DFT results

* YbAu (Pnma), (100) surface, ending in Au over Yb: DFT (r2SCAN) vertical relaxation of surface gold (negative towards the centre of the slab) -0.19 Å
* Bi4As2S3 (0001) surface (No. 164), top layer S, then Bi: r2SCAN+rVV10 vertical relaxation of surface sulfur (negative towards the centre of the slab) 0.00 Å
* Na3LiP2O7 (C2221), (001) surface, ending in half a plane of Na over O: DFT (r2SCAN) vertical relaxation of surface sodium (negative towards the centre of the slab) -0.39 Å
* ScRhSi2 (Pnma), (100) surface, ending in Si (out of ScSi) over Sc (out of ScSi), Rh, Si, Si, Rh and ScSi: DFT (r2SCAN) vertical relaxation of surface silicon (negative towards the centre of the slab) -0.22 Å
* Co8Ge (301) surface (No. 139), top layer Co8Ge, then Co8Ge: DFT (r2SCAN) vertical relaxation of surface germanium (negative towards the centre of the slab) 0.24 Å
* rhombohedral P (0001) surface, top layer P, then P: r2SCAN+rVV10 vertical relaxation of surface phosphorus (negative towards the centre of the slab) 0.04 Å
* CeIr2Ge2 (112) surface (No. 129), top layer IrGe, then Ce2Ir2Ge2: DFT (r2SCAN) vertical relaxation of surface germanium (negative towards the centre of the slab) -0.08 Å, vertical relaxation of surface iridium (negative towards the centre of the slab) -0.59 Å
* Bi3SbTe6 (0001) surface (No. 166), top layer 4 Te, then Bi3Sb: r2SCAN+rVV10 vertical relaxation of surface tellurium (negative towards the centre of the slab) 0.00 Å
* BaAg (001) surface (No. 62), top layer Ba, then Ag: DFT (r2SCAN) vertical relaxation of surface barium (negative towards the centre of the slab) 0.14 Å
* double perovskite Ba2ZnMoO6 (111) surface, top layer half a plane of Zn, then BaO3: DFT (r2SCAN) vertical relaxation of surface zinc (negative towards the centre of the slab) -0.60 Å
* orthorhombic Sr2Si (100) surface, top layer Sr, then Sr: DFT (r2SCAN) vertical relaxation of surface strontium (negative towards the centre of the slab) -0.56 Å
* KRh2P2 (101) surface (No. 139), top layer half a plane of K, then Rh: DFT (r2SCAN) vertical relaxation of surface potassium (negative towards the centre of the slab) 0.01 Å
* BaPd2P4 (I4/mmm), (110) surface, ending in half a plane of Ba over 2 P: DFT (r2SCAN) vertical relaxation of surface barium (negative towards the centre of the slab) -0.54 Å
* Au2(SeO3)2(SeO4) (Cmc21), (010) surface, ending in Au2Se2O4 over Se: r2SCAN+rVV10 vertical relaxation of surface selenium (negative towards the centre of the slab) -0.18 Å, vertical relaxation of surface gold (negative towards the centre of the slab) -0.58 Å
* MgHg3Se4 (100) surface (No. 215), top layer half a plane of Hg, then 2 Se: r2SCAN+rVV10 vertical relaxation of surface mercury (negative towards the centre of the slab) -1.33 Å
* AuRuTe4 (P2/m), (100) surface, ending in Te over Te and AuRu: r2SCAN+rVV10 vertical relaxation of surface tellurium (negative towards the centre of the slab) 0.14 Å
* Co4Ga (I4/m), (121) surface, ending in Co4Ga over Co4Ga: DFT (r2SCAN) vertical relaxation of surface cobalt (negative towards the centre of the slab) -0.08 Å, vertical relaxation of surface gallium (negative towards the centre of the slab) 0.27 Å
* Ca6Sb3P (010) surface (No. 14), top layer Ca, then Ca and CaSb: r2SCAN+rVV10 vertical relaxation of surface calcium (negative towards the centre of the slab) -0.59 Å
* La2MgZnSe5 (010) surface (No. 36), top layer Se, then Mg: DFT (r2SCAN) vertical relaxation of surface selenium (negative towards the centre of the slab) 0.12 Å
* V7Ge (101) surface (No. 139), top layer half a plane of Ge, then V: DFT (r2SCAN) vertical relaxation of surface germanium (negative towards the centre of the slab) -0.24 Å
* K9Fe2S7 (100) surface (No. 198), top layer K, then KS: r2SCAN+rVV10 vertical relaxation of surface potassium (negative towards the centre of the slab) -0.16 Å
* V(CO3)2 (10-4) surface (No. 14), top layer O, then O and O: r2SCAN+U vertical relaxation of surface oxygen (negative towards the centre of the slab) -0.63 Å
* ZrSiS (001) surface (No. 129), top layer S, then Zr: DFT (r2SCAN) vertical relaxation of surface sulfur (negative towards the centre of the slab) 0.06 Å
* NbSn2 (Fddd), (001) surface, ending in half a plane of Sn over Sn: DFT (r2SCAN) vertical relaxation of surface tin (negative towards the centre of the slab) -0.56 Å
* double perovskite Sr2YbSbO6 (010) surface, top layer O, then O and SrO: DFT (r2SCAN) vertical relaxation of surface oxygen (negative towards the centre of the slab) -0.34 Å
* TiNb4 (111) surface (No. 69), top layer half a plane of Ti, then Nb: DFT (r2SCAN) vertical relaxation of surface titanium (negative towards the centre of the slab) -0.24 Å
* La3CuSnSe7 (10-10) surface (No. 173), top layer Se, then Se and La: r2SCAN+rVV10 vertical relaxation of surface selenium (negative towards the centre of the slab) -0.08 Å
* Sr3BiP (001) surface (No. 62), top layer 2 Sr, then Sr: r2SCAN+rVV10 vertical relaxation of surface strontium (negative towards the centre of the slab) -0.34 Å
* SrSbAsO6 (0001) surface (No. 149), top layer half a plane of Sr, then 3 O: DFT (r2SCAN) vertical relaxation of surface strontium (negative towards the centre of the slab) -0.45 Å
* Bi2S3 (0001) surface (No. 166), top layer S, then Bi: r2SCAN+rVV10 vertical relaxation of surface sulfur (negative towards the centre of the slab) 0.00 Å
* Zn2InGaO5 (10-12) surface (No. 194), top layer half a plane of O, then O, half a plane of Ga, Zn, half a plane of O and O: DFT (r2SCAN) vertical relaxation of surface oxygen (negative towards the centre of the slab) 0.69 Å
* Ba4Nb2O9 (01-12) surface (No. 164), top layer half a plane of O, then Nb: DFT (r2SCAN) vertical relaxation of surface oxygen (negative towards the centre of the slab) -0.71 Å